Computed values

compound; case; functional; remark; mean ICOHP of the intact back bonds to C before the modification (surface Si bonded to 1 F of the added atoms) [eV]; mean ICOHP of the intact back bonds to C after the modification (surface Si bonded to 1 F of the added atoms) [eV]
4H-SiC(0001), with one H on each top Si atom, after replacing 12.2 H per nm² by F; 0.98 nm² cell; r2SCAN+rVV10; "a rebuilt layer, which a real surface needn't reach; from a provisional projection; on the hexagonally stacked one of this polytype's two terraces"; -7.02; -7.28